Computed values

Crystal	System	Theory	Remark	Formation energy ΔEf with respect to 0.875 TiO2 + 0.125 GeO2, both in the rutile structure [meV per formula unit]
a (001) superlattice of rutile TiO2 and GeO2	7 and 1 cation planes in turn, stress-free	LDA	not checked against measurements	31.3